Computed values

r2SCAN gives La-1111 (102) (P4/nmm) (terminated by FeO over As) an outer atoms move out from slab middle (O) of -0.03 Å.
r2SCAN with HSE06 band edges predicts that interstitial H in wollastonite (calcium metasilicate) (P-1) (in the growth that favours it most) has a formation energy with Fermi level in mid gap of 1.06 eV.